{"compound": "Fe3Ni2", "space_group": "I4/mmm", "system": "(107) surface", "method": "DFT-r2SCAN", "surface energy [J/m2]": 2.5}
{"compound": "ordered Hf0.875Ti0.125O2", "space_group": "P-1, No. 2", "system": "Y incorporated on the Ti sublattice", "method": "r2SCAN, against HSE06's band edges", "defect's acceptor level, above the valence-band top [eV]": 0.74, "defect's deepest level, from the nearer band edge [eV]": 0.74}